compound  symmetry  theory  result  experiment
cubic GeTe  -  GGA-PBE  calculated band gap 0.17 eV  GeTe (amorphous): optical gap 0.5 eV (300 K, photon energy where absorption coefficient is 100 cm-1, optical absorption)
Ga3AsSb2  Imm2  GGA-PBEsol  volume 26.5 Å³/atom  -